DFT results

formula; symmetry; system; functional; ¹⁴N principal hyperfine coupling constant (smallest in magnitude) [MHz]; principal component of A(¹⁴N) with the second-largest magnitude [MHz]; largest-magnitude principal value of the ¹⁴N hyperfine tensor [MHz]; core-polarization contribution to the ¹⁴N isotropic hyperfine coupling constant [MHz]
β-silicon nitride; P6_3/m, No. 176; Y on the Si site (Y_Si), charge +1, spin 1, about Cs symmetry, nucleus: N with 3 Si at 1.74 to 1.78 Å, 2.78 Å from the atom with the most spin, mean of 2 alike; HSE06; 0.89; 0.90; 10.2; -2.94